Simulation summary

Ga$_{7}$AlAsSb$_{7}$ [R3m, #160], neutral Sb-on-Ga antisite defect (site 6 of 7), 48-atom supercell / GGA-PBEsol (remark: doubtful) / total spin moment per cell 0.329 μ_B / maximum spin magnetic moment on a single atom 0.043 μ_B
Y$_{4}$Zr$_{3}$O$_{12}$ [P$\bar{1}$, #2], vanadium atom occupying a Zr lattice site (site 2 of 2), substituted fraction x = 1/6 / BEEF-vdW / total spin moment per cell 0.999 μ_B / maximum spin magnetic moment on a single atom 0.954 μ_B